Calculated properties

## CsCuF3 (Pbcn)
r²SCAN results
remark: the magnetic order is undecided
maximum magnetic moment on an individual atom: 0.75 Bohr magnetons
μ0M: 0.13 T
min(E_non-FM) − EFM: 0.0 meV per magnetic atom

## CuBaTeF (P4/nmm)
HSE results
computed smallest valence-to-conduction band separation at the same k-point: 1.94 eV
lab value: band gap = 2.3 eV (298 K, bulk sample)

## ErLiTe2 (R-3m)
optB86b-vdW results
remark: 4f moments left out
net magnetic moment μ: 0.00 Bohr magnetons per atom

## P2O2F4 (P21/m)
r²SCAN+rVV10 results
formation energy: -2.43 eV/atom

## ReTiCa2O6 (P21/c)
r²SCAN results
formation energy: -2.89 eV/atom

## Cs2Sn2O3 (R-3m)
r²SCAN+rVV10 results
net magnetic moment μ: 0.00 Bohr magnetons per atom

## Sn2Ba3Li4N6 (C2/m)
r²SCANh results
net magnetic moment μ: 0.00 Bohr magnetons per atom

## OsWGe (Pnma)
r²SCAN results
mean atomic volume: 14.9 Å3/atom

## Pd2NiMn3As3 (Amm2)
r²SCAN results
volumetric mass density: 8.00 g/cc
cohesive energy: 3.88 eV/atom
Fermi-level density of states: 0.321 per eV per atom

## Ba4Bi2O9 (P-3m1)
r²SCAN results
volumetric mass density: 6.84 g/cc
energy relative to the most stable decomposition products: 38 meV atom⁻¹
cohesive energy: 4.67 eV/atom

## Co2BaP2 (I4/mmm)
r²SCAN results
mean atomic volume: 17.9 Å3/atom

## RuRbIF5 (P21/m)
r²SCAN+rVV10 results
maximum magnetic moment on an individual atom: 1.29 Bohr magnetons
μ0M: 0.00 T
min(E_non-FM) − EFM: -21 meV per magnetic atom

## Be4Ni3Mn (I4/mmm)
GGA-PBEsol results
net magnetic moment μ: 0.25 Bohr magnetons per atom

## cesium zinc borate fluoride (CsZn2(BO3)F2) (P321)
r²SCAN+rVV10 results
computed Eg: 4.09 eV

## Rh3Nb5C (P63/mcm)
r²SCAN results
volumetric mass density: 9.48 g/cc
cohesive energy: 6.67 eV/atom
Fermi-level density of states: 1.03 per eV per atom

## AlCrP2 (I-42d)
GGA-PBE results
net magnetic moment μ: 0.75 Bohr magnetons per atom